Calculated properties

Q: What does PBEsol give for Zn<sub>2</sub>Ge<sub>2</sub>PAs<sub>3</sub> (space group P1) (P1 atomic arrangement)?
A: The cell volume per atom is 21.8 Å³/atom.

Task: estimate the rVV10 result for VReSe4 (space group Cm).
Answer: cell volume per atom 21.0 Å³/atom